| Compound | Symmetry | Case | Functional | Remark | Result | measured |
|---|---|---|---|---|---|---|
| Rh5FeMg4 | P4/mmm | (101)-oriented surface, 9.0 Å thick | r²SCAN | - | density of states within about 0.2 eV of the Fermi level 0.521 states/eV per atom; spin polarisation near the Fermi level -18.50 %; largest spin moment on one atom 3.474 μB | - |
| AuAg7Hf | Imm2 | - | r²SCAN | - | volume 17.8 Å³ per atom | - |
| ScY4La4 | I4/mmm | (101)-oriented surface, 9.1 Å thick | GGA-PBEsol | - | density of states within about 0.2 eV of the Fermi level 2.041 states/eV per atom | - |
| LiNbO3-type SnZnO3 | - | point defect Ag_Sn, sublattice concentration 1/8 | DD-r²SCANH | doubtful: the run may have ended in a false, metastable or unconverged electronic or spin state | theoretical widest gap near the Fermi level 1.257 eV; theoretical gap between filled and empty levels 0.000 eV | undoped SnZnO3 (R3c): band gap = 3.4 eV |